Simulation summary

Task: estimate the PBEsol on r2SCAN+rVV10 geometries result for a free-standing HfO<sub>2</sub> slab (parent phase: polar orthorhombic Pca21, orientation: (101), cation layers: 8) (polar c direction, ε<sub>∥</sub> = +1.5% (biaxial), both faces bare) (remark: not checked against measurements).
Answer: parent-crystal energy at the film's strain, referenced to the bulk monoclinic P21/c phase at zero strain 76.7 meV per cation